First-principles data

formula; space group; system; method; result; measured
FeSb3O6; Cmc21; -; r2SCAN+U; "D_calc 5.28 g cm⁻³; signed distance to the hull of all other phases (positive above) 163 meV per atom"; -
triclinic Lu16Cu15CoO48; P-1, triclinic; -; r2SCAN+U; "D_calc 8.77 g cm⁻³; signed distance to the hull of all other phases (positive above) 72 meV per atom"; -
rhombohedral Li2CoSn3O8; R-3m, rhombohedral; -; r2SCAN meta-GGA; "D_calc 5.52 g cm⁻³; signed distance to the hull of all other phases (positive above) 32 meV per atom; cohesion energy 4.68 eV per atom"; -
hexagonal Pr3NbO4I6; P63/m, hexagonal; -; r2SCAN+rVV10; "D_calc 5.75 g cm⁻³; signed distance to the hull of all other phases (positive above) 45 meV per atom"; -
layered LiRhO2; R-3m, rhombohedral; -; r2SCAN+rVV10; "D_calc 6.35 g cm⁻³; signed distance to the hull of all other phases (positive above) -15 meV per atom; cohesion energy 4.74 eV per atom"; -
monoclinic SrAs2; P21/m, monoclinic; -; r2SCAN+rVV10; "D_calc 5.16 g cm⁻³; signed distance to the hull of all other phases (positive above) 23 meV per atom; cohesion energy 3.60 eV per atom; total DOS at the Fermi energy 0.06 per eV per atom"; -
rhombohedral Ca3Cu2Al7; R-3m, rhombohedral; -; r2SCAN meta-GGA; "D_calc 3.17 g cm⁻³; signed distance to the hull of all other phases (positive above) 3 meV per atom; cohesion energy 3.62 eV per atom; total DOS at the Fermi energy 0.36 per eV per atom"; -
monoclinic YScO2(O2); Cm, monoclinic; -; r2SCAN meta-GGA; "D_calc 4.67 g cm⁻³; signed distance to the hull of all other phases (positive above) 77 meV per atom; cohesion energy 6.39 eV per atom"; -
tetragonal YZrGe; I4/mmm, tetragonal; -; r2SCAN meta-GGA; "D_calc 6.09 g cm⁻³; signed distance to the hull of all other phases (positive above) 27 meV per atom; cohesion energy 5.35 eV per atom; total DOS at the Fermi energy 0.87 per eV per atom"; -
LaPdSn; P63/mmc; -; r2SCAN meta-GGA; "D_calc 7.79 g cm⁻³; signed distance to the hull of all other phases (positive above) 67 meV per atom; cohesion energy 4.68 eV per atom; total DOS at the Fermi energy 0.83 per eV per atom"; -
stannite Cu2ZnGeSe4; I-42m; -; r2SCAN+rVV10; "D_calc 5.62 g cm⁻³; signed distance to the hull of all other phases (positive above) 9 meV per atom; cohesion energy 3.52 eV per atom"; density 5.5 g/cm³ (tetragonal stannite, observed)
orthorhombic Ba2NiIr; Amm2, orthorhombic; -; DFT-LDA; "D_calc 8.16 g cm⁻³; signed distance to the hull of all other phases (positive above) 86 meV per atom; total DOS at the Fermi energy 0.76 per eV per atom"; -
rhombohedral Mg7TeBr12; R-3, rhombohedral; -; r2SCAN+rVV10; "D_calc 3.89 g cm⁻³; signed distance to the hull of all other phases (positive above) 56 meV per atom; cohesion energy 3.24 eV per atom"; -
orthorhombic strontium pyroantimonate; Imma, orthorhombic; -; r2SCAN+rVV10; "D_calc 5.92 g cm⁻³; signed distance to the hull of all other phases (positive above) -59 meV per atom; cohesion energy 5.08 eV per atom"; -
trigonal Th2CH2; P-3m1, trigonal; -; r2SCAN meta-GGA; "D_calc 9.98 g cm⁻³; signed distance to the hull of all other phases (positive above) -113 meV per atom; cohesion energy 5.47 eV per atom; total DOS at the Fermi energy 0.22 per eV per atom"; -
cubic ScZr3; Pm-3m, cubic; spin polarization neglected; r2SCAN meta-GGA; "D_calc 5.65 g cm⁻³; cohesion energy 5.21 eV per atom; total DOS at the Fermi energy 1.511 per eV per atom"; -
half-Heusler TiRhSn; -; -; DFT (PBEsol); "D_calc 7.88 g cm⁻³; signed distance to the hull of all other phases (positive above) 97 meV per atom; total DOS at the Fermi energy 1.84 per eV per atom"; -
Sc3InO; Pm-3m; -; r2SCAN+rVV10; "D_calc 5.11 g cm⁻³; signed distance to the hull of all other phases (positive above) -33 meV per atom; cohesion energy 5.26 eV per atom; total DOS at the Fermi energy 0.63 per eV per atom"; -
rhombohedral Bi2Te3; R-3m; -; r2SCAN+rVV10; "D_calc 7.56 g cm⁻³; cohesion energy 2.77 eV per atom"; density 7.7 g/cm³ (rhombohedral, 293 K), cohesive energy 2.34 eV per atom (heats of formation)
MgZr2N3; Pnma; -; r2SCAN meta-GGA; "D_calc 5.96 g cm⁻³; signed distance to the hull of all other phases (positive above) 5 meV per atom; cohesion energy 6.31 eV per atom; total DOS at the Fermi energy 0.16 per eV per atom"; -
triclinic CuZn15Hf16O48; P1, triclinic; -; r2SCAN meta-GGA; "D_calc 8.28 g cm⁻³; signed distance to the hull of all other phases (positive above) 74 meV per atom; cohesion energy 6.14 eV per atom"; -
orthorhombic Y6Cu2Ag; Immm, orthorhombic; -; r2SCAN meta-GGA; "D_calc 5.48 g cm⁻³; signed distance to the hull of all other phases (positive above) 28 meV per atom; cohesion energy 4.08 eV per atom; total DOS at the Fermi energy 1.00 per eV per atom"; -
Ca3Ag5; P-62m; -; r2SCAN meta-GGA; "D_calc 5.73 g cm⁻³; signed distance to the hull of all other phases (positive above) 27 meV per atom; cohesion energy 2.83 eV per atom; total DOS at the Fermi energy 0.34 per eV per atom"; -
monoclinic Pb2TeO5; C2/c, monoclinic; -; r2SCAN+rVV10; "D_calc 8.87 g cm⁻³; signed distance to the hull of all other phases (positive above) -31 meV per atom; cohesion energy 4.19 eV per atom"; density 8.806 g/cm³ (ottoite, calculated from X-ray cell)